DFT results

Formula & Case & Functional & Remark & Result \\
\hline
NH$_{2}$OH + Si(OH)$_{3}$(NHSiH$_{3}$) reaction yielding Si(OH)$_{3}$(ONH$_{2}$) + SiH$_{3}$(NH$_{2}$) in water & purely implicit solvation in pure water, undissociated molecules at 1 M & PBE0-D3(BJ)/SMD//B3LYP-D4 & checked against only a few measurements & G(products) − G(reactants) at 25 °C -19.6 kJ/mol \\
bare W(110) versus amorphous SiO2 with 4.1 OH per nm² & initial uptake of trimethylaluminium after the inhibitor aniline (100 Pa; a layer with a one-molecule gap in each cell wherever it stays), precursor at 10 Pa & transition-state theory on optB88-vdW//r2SCAN+rVV10 (no better than guessing on published processes) & r2SCAN+rVV10 missed its lab check on sticking probabilities; first steps on ideal surfaces, not a film's selectivity; one patch of a glass that a learned potential made; the limits are for a further step that takes 1 s or no time; the slab has a lower form; this approach missed its lab check on selectivity; uptake on W(110) may be too high & lower limit of the common logarithm of the W(110)-to-SiO$_{2}$ uptake-rate ratio at 350 °C -1.2; upper bound for the uptake rate on W(110) relative to that on SiO$_{2}$, as log10, at 350 °C 0.0 \\
In-Ga-Zn oxide (amorphous, 3:1:1 metal atomic ratio) & In atom (bonded to 6 O; 2.84 Å from the defect) at interstitial H (charge -1; as a hydroxyl; nearest metals Zn at 2.3 Å, Zn at 2.5 Å, In at 2.5 Å, In at 2.8 Å and Ga at 3.0 Å) & HSE06 on r2SCAN geometries & such values missed their lab check, which had only other elements; a learned potential made the glass; metals trap two of the electrons, and in HSE06 such forms are almost never as stable as charge +1; includes a lasting rearrangement of the glass & QCC C_Q for In-115 134 MHz \\
an isolated pair of neutral Rb and Hg atoms & lowest electronic state found, head-on collision, by centre-of-mass energy & scalar-relativistic CCSD(T) & not checked against measurements & distance of closest approach at 1000 eV 0.719 Å; distance of closest approach at 3000 eV 0.523 Å \\
the gas-phase protolysis SiHCl3 + HN(CH3)2 → SiHCl2N(CH3)2 + HCl & - & transition-state theory with Eckart tunneling on CCSD(T)//ωB97X-D3(BJ) & the same calculation in ωB97M-V missed its lab check on rates & log10 of the high-pressure-limit rate constant (cm³ molecule⁻¹ s⁻¹) at 100 °C -17.4; log10 of the high-pressure-limit rate constant (cm³ molecule⁻¹ s⁻¹) at 200 °C -16.9; log10 of the high-pressure-limit rate constant (cm³ molecule⁻¹ s⁻¹) at 300 °C -16.5; log10 of the high-pressure-limit rate constant (cm³ molecule⁻¹ s⁻¹) at 400 °C -16.2 \\
HfO$_{2}$(-111) (monoclinic, chlorinated surface, 9.2 Cl/nm²) & reaction Hf(OCH3)2* + Cl* + CH3OH(g) → Hf(OCH3)3* + HCl(g) at a top Hf atom (originally bonded to 4 O and 3 Cl), simulation cell with a 1.31 nm² cross-section parallel to the surface & rev-vdW-DF2//r2SCAN+rVV10 & not checked against measurements; includes the strain of a crowded layer; may include a rearrangement of the surface & ligand-uptake reaction energy -0.58 eV \\
a-InGaZnO$_{4}$ obtained at a quenching rate of 3 K ps⁻¹ & In atom (bonded to 6 O at 2.10 to 2.44 Å), quenched structure 4, no defects & r2SCAN with semicore states & such values missed their lab check, which had only other elements; a learned potential made the glass & QCC C_Q for In-115 363 MHz \\
bare TiSi$_{2}$ (C54) (001) & reaction Hf(NMe2)4 → Hf(NMe2)3* + NMe2* (Hf(NMe2)4 = tetrakis(dimethylamido)hafnium) at a full inhibitor layer of aniline (bound by aniline → C6H6N* + H*; 4.5 per nm²), less one molecule per cell,, cell footprint 1.57 nm² & rev-vdW-DF2//r2SCAN+rVV10 & not checked against measurements; other bonds change too; the slab has a lower form & TS energy relative to separated reactants 1.02 eV; E$_{a}$ from the adsorbed state 1.81 eV; transition-state energy difference between the inhibited and uninhibited surfaces (inhibited − uninhibited, each at its best site) 3.64 eV; reaction energy to the adsorbed products, relative to the separated reactants 0.20 eV \\